First-principles data

EAM (force field) run on cubic tantalum metal (Ta) (Im-3m) finished: isotropic aggregate VP = 4.121 km s⁻¹, polycrystalline shear wave velocity = 2.022 km s⁻¹, elastic-constant Debye temperature TD = 257.9 K [experimental value: longitudinal speed of sound = 4.16 km/s (300 K, Hill average of single-crystal elastic constants), transverse speed of sound = 2.03 km/s, Debye temperature = 230 K (calorimetric, low temperature)]